Task: estimate the r2SCAN result for hexagonal NbC (P6$_3$/mmc).
Answer: electronic DOS in a window of about ±0.2 eV centered on the Fermi energy 0.436 states/eV per atom and mean Fermi speed 6.127 10⁵ m/s

Task: estimate the PBE result for a 2D sheet of W$_2$S$_3$Se.
Answer: E$_f$ -0.81 eV per atom

Task: estimate the mBJ result for tetragonal RbCuMnS$_2$ (I$\bar{4}$m2).
Answer: total magnetic moment per atom 1.00 Bohr magnetons per atom

Task: estimate the r2SCAN+D3(BJ) result for Y3AlN4 (Pm).
Answer: average electron effective mass 0.36 m_0

Q: What does LAK give for AlBN2 (P3m1) (-1.2% biaxial strain in the (0001) plane)?
A: The calculated band gap is 5.20 eV.

Q: What does PBE give for tetragonal Li$_2$BaI$_4$ (P$\bar{4}$2m)?
A: The E$_f$ is -1.52 eV per atom.

Q: What does mBJ give for monoclinic TiWO$_5$ (Cc) (+2.4% biaxial strain in the (100) plane)?
A: The calculated band gap is 3.12 eV.

Task: estimate the PBEsol result for tetragonal BaSrTiHfO$_6$ (I$\bar{4}$) (-1% biaxial strain in the (110) plane).
Answer: V/N 12.8 Å³/atom

Q: What does PET-OMat-S (machine-learned potential) give for a 2D sheet of NbSe$_2$ (remark: without LO-TO splitting)?
A: The top zone-centre optical mode is 283 cm-1.

Task: estimate the PBE result for monoclinic HfTi$_7$Si$_7$Ge (Pm) (at 4.5 GPa).
Answer: V/N 15.0 Å³/atom

Q: What does r2SCAN give for orthorhombic NiSb$_2$ (Pnnm) (+1.6% biaxial strain in the (010) plane) (remark: without LO-TO splitting)?
A: The top zone-centre optical mode is 235 cm-1.

Task: estimate the revTPSS result for tetragonal La$_2$TiFeO$_6$ (P4/mmm).
Answer: calculated band gap 0.00 eV

Task: estimate the PET-OMat-S (machine-learned potential) result for hexagonal ZrTiAs$_2$ (P$\bar{6}$m2) (P-6m2 order with 9% unlike pairs).
Answer: G$_{Hill}$ 65.04 GPa, VRH-averaged elastic modulus E 164.6 GPa, stiffness matrix element C11 173.3 GPa, stiffness matrix element C12 71.54 GPa, stiffness matrix element C13 95.56 GPa and stiffness matrix element C33 184.8 GPa

Task: estimate the r2SCAN result for trigonal In$_3$GaN$_4$ (P3m1).
Answer: E$_f$ -0.18 eV per atom

Q: What does PBEsol give for cubic TiZn$_2$ (Fd$\bar{3}$m) (started as R32)?
A: The crystal density is 6.832 g/cm^3, the nearest-neighbor distance averaged over all atoms is 2.628 angstrom, the cell length a is 7.029 angstrom and the shortest interatomic distance involving Zn is 2.485 angstrom.

Q: What does PBE give for hexagonal W$_5$MoN$_6$ (P$\bar{6}$m2)?
A: The V/N is 10.4 Å³/atom.